Computed values

formula & case & functional & remark & binding energy (positive if bound) relative to 2 separate atoms of interstitial F 5.3 Å into the Si (Fermi level at the VBM of Si) [eV] & binding energy (positive if bound) relative to 2 separate atoms of interstitial F 5.3 Å into the Si (Fermi level at mid-gap of Si) [eV] & binding energy (positive if bound) relative to 2 separate atoms of interstitial F 5.3 Å into the Si (Fermi level at the CBM of Si) [eV] \\
\hline
an O vacancy with added 2 F near the interface of Si4O5N2 on Si(001) & 0.6 Å into the Si from interface 2 & DFT-r2SCAN & one site in one model; a nearby site is lower; a lower state of another sort isn't counted; not checked against measurements & 2.71 & 3.47 & 3.84 \\